Computed values

CuZn₂AlTe₄ [Aem2, #39]; r2SCAN (remark: doubtful); directional harmonic mean hole mass ⟨1/mh*⟩⁻¹: 0.279 m_e
CsNa₂Sb [R3̄m, #166]; PET-OMat-S (machine-learned potential); elastic tensor component C44: 4.00 GPa; Poisson's ratio (Voigt–Reuss–Hill average): 0.201; longitudinal sound speed in the polycrystalline material: 2.505 km/s; polycrystalline transverse sound velocity: 1.533 km/s; θD from elastic constants: 146.7 K
Mo₄AlGeC₂ [P6̄m2, #187], cell parameters taken from Nb₄AlGeC₂; HSE06; D(E) averaged from about 0.2 eV below to about 0.2 eV above EF: 0.443 states/eV per atom; GH: 78.76 GPa; Hill Young's modulus EH: 200.3 GPa; elastic tensor component C11: 251.9 GPa; elastic tensor component C12: 81.64 GPa; elastic tensor component C13: 97.56 GPa
Zr₆RuRh [I4/mmm, #139], (001) plane strained biaxially by -2.4%; HSE06; calculated band gap Eg: 0.00 eV